First-principles data

[DFT (r2SCAN)] ordered TiS0.5Se1.25Te0.25 (P3m1): computed electronic band gap = 0.00 eV
[DFT-PBEsol] Ga2CoHf (Cmcm), under biaxial strain of +1% in the (100) plane: DOS within ~0.2 eV of E_F = 0.433 states/eV per atom, E_strain = 1.928 meV atom⁻¹, mean biaxial stress (tension positive) = 2.143 GPa
[HISS] NbZrHfSb (I4/mmm): volume = 20.7 A^3/atom
[DFT (r2SCAN)] Zn4Ni2ScY5 (C2/m): DOS within ~0.4 eV of E_F = 0.637 states/eV per atom
[DFT (r2SCAN)] Ag2CuAu9 (C2/m), +1.5% biaxial strain in the (100) plane: DOS within ~0.4 eV of E_F = 0.253 states/eV per atom, E_strain = 3.626 meV atom⁻¹, mean biaxial stress (tension positive) = 2.156 GPa
[MACE-MPA-0 (machine-learned potential)] Al2CaP2 (P6_3/mmc): lowest zone-centre optic mode frequency (negative when imaginary) = 68.98 cm⁻¹
[vdW-DF-C09] TiCa2O3F2 (P4/nmm), in the unit cell of Sr2TiO3F2: computed minimum direct band gap = 2.932 eV
[HSE06+D3] InSbTe3 (Cmc21): mass density = 6.345 g/cc, mean nearest-neighbor separation = 2.924 angstrom, length of lattice vector a = 4.238 angstrom, b lattice parameter = 21.16 angstrom, lattice constant c = 7.231 angstrom, mean distance between the Te site and its first-shell neighbors = 3.030 angstrom
[SevenNet-l3i5 (machine-learned potential)] 4H-SiC (P63mc), started as P63mc (form 1): formation enthalpy = -0.27 eV atom⁻¹ [experiment: formation enthalpy = -66.6 kJ/mol, or -0.345 eV/atom (4H)]
[DFT (r2SCAN)] YBi (Pm-3m): volume = 29.3 A^3/atom
[DFT-PBEsol] Sc3SbTe2 (C2/c): DOS within ~0.4 eV of E_F = 0.607 states/eV per atom, energy relative to the Immm ordering = -0.717 meV atom⁻¹
[MACE-MPA-0 (machine-learned potential)] TiCaAs2O8 (C2/m): K_0 = 63 GPa
[DFT (r2SCAN)] Al2CuNi (Imm2), under biaxial strain of +2% in the (001) plane: maximum first-shell bond length around aluminum = 2.801 angstrom, (001) out-of-plane strain = -1.742 %
[DFT-PBEsol] Bi2TeO6 (Aea2), -0.75% biaxial strain in the (001) plane: computed minimum direct band gap = 1.313 eV
[DFT (r2SCAN)] Li3SbS3 (R-3), under biaxial strain of +1% in the (0001) plane: length of lattice vector a = 7.181 angstrom, lattice constant c = 19.98 angstrom, mass density = 2.666 g/cc, mean nearest-neighbor separation = 2.475 angstrom, distance from sulfur to the closest atom in its first coordination shell = 2.470 angstrom, maximum first-shell bond length around sulfur = 2.505 angstrom
[HISS] CO2 (Fm-3m): computed electronic band gap = 0.00 eV
[MVS] cubic perovskite NbKO3: computed electronic band gap = 2.07 eV
[BEEF-vdW] Pb4MgSSe4 (I4/m): conduction-band effective mass = 0.23 m₀
[DFT (r2SCAN)] In2Ti3 (R-3m): DOS within ~0.2 eV of E_F = 0.687 states/eV per atom, spin polarization around the Fermi energy = -30.11 %, max. atomic spin moment m_s = 0.934 μ_B
[hybrid DFT (HSE06)] CuNi3Co3 (Cm) (remark: doubtful: it includes the strain energy of another functional's geometry): formation enthalpy = -0.05 eV atom⁻¹
[DFT (r2SCAN)] GeSb4STe6 (P-3m1) (remark: doubtful: the gap is so narrow that the bands may be inverted): conduction-band effective mass = 0.12 m₀
[DFT (r2SCAN)] CuAg4CoW2 (P4/mmm): volume = 15.4 A^3/atom
[hybrid DFT (HSE06)] Li2RbBrCl2 (Immm), uniaxial strain ∥ [010]: +0.8%: volume = 24.9 A^3/atom
[PBEsol+SOC] Mo3Pt12Al (P4/mmm): net magnetic moment μ = 0.26 μB per atom